Task: estimate the SevenNet-0 (machine-learned potential) result for RbO3 (P21/c).
Answer: E_f -0.67 eV per atom